[r²SCAN] CaY5Ag4 [P4/mmm]: reflectance at 450 nm = 37 %, reflectance at 550 nm = 47 %, reflectance at 633 nm = 58 %, reflectance at 650 nm = 61 %
[r²SCAN] ScHf2Ni9 [R-3m]: net spin moment μS from a spin-orbit calculation = 0.65 μB per formula unit
[r²SCAN] Ca2Ga4NiPd3 [P-4m2]: saturation magnetisation μ_0M_s = 0.014 T, Fermi-level spin polarization = 1 %
[r²SCAN] NiPdSi [P-62m]: absorption cross section per particle volume (C_abs/V) for a small sphere immersed in water, 400 to 700 nm = 15 μm²/μm³, absorption cross section per particle volume (C_abs/V) for a small sphere immersed in water, 700 to 1350 nm = 4.2 μm²/μm³
[r²SCAN] La2NpO6 [C2/m]: calculated band gap = 0.55 eV
[r²SCAN] Li3BiZn2O6 [C2/m]: nearest-neighbour bond length d(Bi–O) = 2.10 Å, nearest-neighbour bond length d(Zn–O) = 2.12 Å, nearest-neighbour bond length d(Li–O) = 2.14 Å
[r²SCAN] BaGeO6Po [P-6c2]: nearest-neighbour bond length d(Ge–O) = 1.91 Å, nearest-neighbour bond length d(Po–O) = 2.05 Å, nearest-neighbour bond length d(Ba–O) = 2.71 Å
[r²SCAN] Ba2Cu3Ge4Zn [P-4m2]: atomic volume = 20.3 Å^3/atom